Computed values

With RPBE//r2SCAN+rVV10, we obtain for the reaction Si2H5* + H* → SiH2* + SiH4(g) (elimination from an adsorbed fragment; the group's SiH3 leaves with the other site's H) at two bonded surface atoms (Ge-Si2H5 and Ge-H) on Ge(110) with H termination away from the reaction site (1.36 nm² cell) (remark: not checked against measurements) an activation barrier of 2.03 eV.
With HSE06-D3(BJ)//r2SCAN+rVV10 with a CCSD(T) cluster correction, we obtain for the etch step (*O)3SiF + HF(g) + MeOH(g) → (*O)2SiF2 + *OH + CH3OH(g) (HF breaking the Si-O back bond, with MeOH as the proton's relay) on a-SiO$_{2}$ (4.1 OH/nm²) (at the Si that starts bonded to F at 1.58, O at 1.60, O at 1.61 and O at 1.63 Å, whose 1.63 Å bond breaks, 1.45 nm² cell) (remark: r2SCAN+rVV10 missed its lab check on barriers; one patch of a glass that a learned potential made; one site of one small amorphous model; the reference surface relaxed to a lower form; the surface is metastable, as it has a lower form) an energy barrier from the adsorbed reactants to the transition state of 0.75 eV, a transition-state energy relative to the separated reactants of -0.43 eV, a reverse barrier height measured from the adsorbed product state of 1.55 eV and an overall barrier height (greatest energy of any state above any preceding one, desorption steps included) of 0.75 eV.
Calculations on the etch step (*Si)SiBr3 + Br(g) → *Si• + SiBr4(g) (Br• breaking the last Si-Si back bond; once the site has reacted with 2 HBr) on mono-H-terminated Si(111), one H per top-layer Si (1.15 nm² cell) with RPBE//r2SCAN+rVV10 (remark: r2SCAN+rVV10 missed its lab check on barriers; semilocal DFT tends to lower or remove radicals' barriers; the path was followed in a higher electronic state) yield an intrinsic activation energy (relative to the adsorbed reactant) of 0.65 eV.